First-principles data

ZnSiSe3 (Cm, #8), at 1 GPa | rVV10 (remark: doubtful) | mean electron effective mass 1.02 m_e